First-principles data

2H-AlN, Hf dopant on an Al site paired with a Ca dopant on an Al site (HfAl–CaAl), charge +1, spin 1/2, about C1 symmetry, nucleus: Al with 4 N at 1.85 to 1.94 Å, 1.94 Å from the atom with the most spin | HSE06 (remark: the isotropic part lacks core polarization) | smallest-magnitude principal component of A(²⁷Al): -18.8 MHz | aluminum-27 A-tensor principal value ranked second by magnitude: -21.0 MHz | largest-magnitude principal value of the ²⁷Al hyperfine tensor: -21.9 MHz
a-In-Zn-O (cation ratio In:Zn = 5:1), O atom (bonded to 3 In and 1 Zn; 3.65 Å from the defect) at interstitial H (charge -1; as a hydroxyl; nearest metals In at 2.4 Å, In at 2.7 Å, In at 2.8 Å, In at 2.8 Å and Zn at 3.2 Å) | r²SCAN (remark: such values missed their lab check; a learned potential made the glass; it may ionize in a larger cell; metals trap two of the electrons, and in HSE06 such forms are almost never as stable as charge +1; includes a lasting rearrangement of the glass) | electric quadrupole coupling constant C_Q of the O-17 nucleus: 1.55 MHz | quadrupolar asymmetry parameter ηQ: 0.67
alpha-cristobalite SiO2 (101) surface carrying 4.9 × 10¹⁴ single silanols/cm², band of the bend of OH bonded to Si (mixed with the antisymmetric Al-O stretch of OH bonded to Al; the lower in wavenumber of 2 such; one mode per cell) at the reacting site before the step Al-O-H* + Hf(NMe2)4 → Al-O-Hf(NMe2)3* + HNMe2 (earlier: AlMe3 monomer binds at O-H and loses Me as CH4, then H2O replaces the grafted group's Me with OH, releasing CH4 (twice)), lateral cell size 1.6 nm² | rev-vdW-DF2 (remark: not checked against measurements; less sure, as it couples to atoms that were held) | IIR per cell (E ⊥ surface): 2.5 km/mol
free-standing Hf0.5Zr0.5O2 slab (parent phase: polar orthorhombic Pca21, orientation: (101), cation layers: 12), polarization along the c axis, alternating Hf/Zr layers, per 37 Å² surface cell: 3 adsorbed H2O per side, 1 H⁺ moved from the positive to the negative side | r2SCAN on r2SCAN+rVV10 geometries (remark: not checked against measurements; the bare film is only metastable) | reaction energy ΔE_rxn for H2O uptake (per cell, bare-film reference, negative if downhill): -10.117 eV
AuAl2 [Fm-3m], freestanding 1.7 nm (100) film, thickness 11 atomic layers, two Al-terminated surfaces, T = 300 K, I ∥ [001] | PBEsol on rescaled r2SCAN geometries (remark: not checked against measurements) | ballistic Landauer conductance per width: 17.3 G₀/nm | ballistic conductance per unit cross-sectional area: 0.791 ×10¹⁵ S/m² | specific ballistic conductance (G/A) divided by its bulk value: 1.07 | relative conductivity σ/σ_bulk (constant-τ approximation, same τ for both): 0.824
elementary step CH3CC* → CH2CC* + H* at the Al/Ru-terminated (110) surface of RuAl | rev-vdW-DF2 (remark: not checked against measurements) | reaction energy for separately adsorbed reactants and products: 0.13 eV
m-ZrO2, Sc dopant on a Zr site (ScZr), charge 0, spin 1/2, about C1 symmetry, nucleus: O with 3 Zr at 2.05 to 2.21 Å, 2.7 Å from the atom with the most spin | r2SCAN on HSE06 geometries (remark: a lower, rearranged state exists; in a test radical the isotropic part was over 25% off the all-electron value) | Fermi contact hyperfine coupling a_iso of ¹⁷O: -14.2 MHz | electron–nuclear dipolar coupling constant T for ¹⁷O (A∥ = A_iso + 2T): -12.5 MHz
the gas-phase dissociative electron attachment e⁻ + PMe2(tBu) → PMe2 + tBu⁻ | PBE0-D3(BJ)//ωB97X-D3(BJ) (remark: not checked against measurements) | thermodynamic threshold (T = 0 K): 2.84 eV